{"formula": "gaseous SiMe3F⁺", "case": "doublet, cation of: fluorotrimethylsilane", "xc": "ωB97X-D3(BJ)", "largest C–Si–F bond angle [°]": 114}
{"formula": "polar Pca2₁ orthorhombic HfO2", "case": "(001) film, -2% biaxial strain, homogeneous switching via Pbcm with O crossing the cation planes", "xc": "r²SCAN+rVV10", "remark": "this method missed its lab check; real films switch at far lower fields", "intrinsic E_c from the steepest slope of the path (forward) [MV/cm]": 18.1, "intrinsic coercive field from the maximum slope of the switching path, backward [MV/cm]": 18.1}
{"formula": "niobium mononitride", "sg": "Fm-3m", "case": "under [111] uniaxial tensile stress", "xc": "r²SCAN", "remark": "in r2SCAN the structure is unstable, or nearly so, even before it's strained", "ε_trans along [1-10] at ε_axial = +15% [%]": -5.4, "ε_trans along [1-10] at ε_axial = +17.5% [%]": -6.0, "ε_trans along [1-10] at ε_axial = +20% [%]": -6.5, "ε_trans along [1-10] at ε_axial = +22.5% [%]": -6.9, "ε_trans along [1-10] at ε_axial = +25% [%]": -7.3, "ε_trans along [1-10] at ε_axial = +27.5% [%]": -7.5}
{"formula": "amorphous InGaZnO4 (a-InGaZnO4)", "case": "O atom (bonded to 1 In and 2 Ga; 3.95 Å from the defect) at interstitial H (charge +1; as a hydroxyl; nearest metals Ga at 2.5 Å, In at 2.6 Å, In at 2.7 Å, In at 2.9 Å and Ga at 2.9 Å)", "xc": "HSE06 on r²SCAN geometries", "remark": "such values missed their lab check; a learned potential made the glass; includes a lasting rearrangement of the glass", "nuclear quadrupole coupling constant C_Q of ¹⁷O [MHz]": 4.67}